{"compound": "Ba2Ir2S5", "space_group": "P21/m", "method": "r2SCAN", "calculated density [g cm⁻³]": 6.30, "ΔE vs. competing phases [meV/atom]": 187, "cohesive energy of the solid [eV/atom]": 4.86}
{"compound": "CsLiMgBr4", "space_group": "#173", "method": "r2SCAN", "calculated density [g cm⁻³]": 3.05, "cohesive energy of the solid [eV/atom]": 3.13}